DFT results

Formula	Theory	Remark	Reaction enthalpy ΔH at T = 298 K [eV]
reaction 4/3 AlH3(N(CH3)3)(g) + MoBr4(g) → Mo(s) + 4/3 AlBr3(g) + 4/3 N(CH3)3(g) + 2 H2(g)	CCSD(T) with measured sublimation enthalpies	-	-4.19
ruthenium film growth reaction Ru(PF3)5(g) + 15 CH3CH2OH(g) → Ru(s) + 15 CH3CHO(g) + 5 PH3(g) + 15 HF(g)	ωB97M(2) with measured sublimation enthalpies	the same calculation in ωB97M-V missed its lab check	21.03